wurtzite AlN, C<sub>N</sub>-Ga<sub>Al</sub> pair, charge -1, atom: Al with 1 C at 1.89 Å and 3 N at 1.91 to 1.92 Å, 1.9 Å from the defect
functional: r2SCAN
Al Bader charge q (ground state): 2.38 e
Bader charge difference Δq of Al (defective minus pristine crystal): -0.03 e

rhombohedral LaAlO3 (R-3c), interstitial H next to interstitial H, charge 0, atom: Al with 6 O at 1.90 to 1.93 Å, 2.4 Å from the defect
functional: r2SCAN
Al Bader charge q (ground state): 2.52 e
Bader charge difference Δq of Al (defective minus pristine crystal): 0.00 e